r²SCAN with spin–orbit coupling run on orthorhombic Sb2Se3 [Pnma], electrons (remark: The undoped crystal's own electrons and holes change the coefficient by 10 μV/K or more up to 10¹⁸ per cm³ at 900 K, and the second set's often at heavier doping and lower temperature too. Those values hang on the gap, and on giving electrons and holes the same relaxation time. r2SCAN usually makes a gap too narrow. HSE06 gives these bands a gap of 1.31 eV) finished: thermopower S with 1e+18 carriers/cm³ at room temperature = -511 uV/K, thermopower S with 1e+19 carriers/cm³ at room temperature = -315 uV/K, thermopower S with 1e+20 carriers/cm³ at room temperature = -133 uV/K, thermopower S with 1e+21 carriers/cm³ at room temperature = -28 uV/K
DFT-r2SCAN run on rhombohedral BiAlO3 [R3c] finished: Fröhlich polaron constant α of conduction electrons = 1.55, polaron binding energy E_pol (electron) = 97 meV, polaron effective mass m*p (electron) = 0.51 m_e, dimensionless Fröhlich hole–phonon coupling constant = 3.82, E_bind of the hole polaron = 248 meV, hole-polaron mass m_pol = 5.7 m_e
DFT-r2SCAN run on SrRuIrO6 [P312], at 600 K finished: lattice thermal conductivity along the a axis = 3.5 W/(m·K), lattice thermal conductivity κl in the b direction = 3.5 W/(m·K), lattice thermal conductivity along the c axis = 1.7 W/(m·K)
DFT-r2SCAN run on Ba₃Dy₄O₉ [R32] finished: optical permittivity ε_opt = 3.93, refractive index n = 1.98, birefringence = 0.026, sub-gap reflectivity R = 0.109, electronic dipole polarizability = 32.2 Å³ per formula unit, frequency of the highest polar LO mode = 672 cm⁻¹
r²SCAN and r²SCAN+rVV10 run on yellow-phase cesium tin iodide finished: optical permittivity ε_opt = 4.86, ionic dielectric constant ε_ion = 15.7, refractive index n = 2.20, birefringence = 0.190, sub-gap reflectivity R = 0.141, electronic dipole polarizability = 29.1 Å³ per formula unit
HSE06 with spin–orbit coupling run on Sr₂AlO₃F [P4/nmm], free carriers (electrons) finished: thermopower S with 1e+18 carriers/cm³ at room temperature = -410 uV/K, thermopower S with 1e+19 carriers/cm³ at room temperature = -219 uV/K, thermopower S with 1e+20 carriers/cm³ at room temperature = -71 uV/K, thermopower S with 1e+21 carriers/cm³ at room temperature = -24 uV/K
HSE06 with spin–orbit coupling run on clinoenstatite (magnesium metasilicate), hole transport (remark: The holes are so heavy that they may hop rather than move in bands, which the calculation assumes) finished: thermopower S with 1e+18 carriers/cm³ at room temperature = 703 uV/K, thermopower S with 1e+19 carriers/cm³ at room temperature = 505 uV/K, thermopower S with 1e+20 carriers/cm³ at room temperature = 307 uV/K, thermopower S with 1e+21 carriers/cm³ at room temperature = 122 uV/K
r²SCAN+rVV10 run on Ba₂SrAl₂As₄ [C2/m], 600 K finished: 50% thermal conductivity accumulation frequency at 100 nm grain size = 51 cm⁻¹, 90% thermal conductivity accumulation frequency at 100 nm grain size = 136 cm⁻¹
DFT-r2SCAN run on orthorhombic SRO finished: saturation magnetization = 0.38 T, spin polarization at the Fermi level = -100 %; vs observed: saturation magnetisation 0.2 T
DFT-r2SCAN run on barite-type rubidium perchlorate finished: √⟨u²⟩ per Cartesian component for Rb at 0 K = 0.057 Å, √⟨u²⟩ per Cartesian component for Cl at 0 K = 0.055 Å, √⟨u²⟩ per Cartesian component for O at 0 K = 0.082 Å
DFT-r2SCAN run on YAlO₂S [P4mm], 300 K finished: median phonon mean free path for heat conduction = 70 nm, median velocity of the phonons responsible for heat conduction = 3.7 km/s, κ-weighted median phonon relaxation time = 16 ps
DFT-r2SCAN run on barium pyrophosphate (Ba₂P₂O₇) [Pnma] finished: frequency of the highest polar LO mode = 1173 cm⁻¹